DFT results

1. Y2CuSb4 [P-4m2, no. 115]: DFT (r2SCAN) G 37 GPa, elastic modulus (E) 94 GPa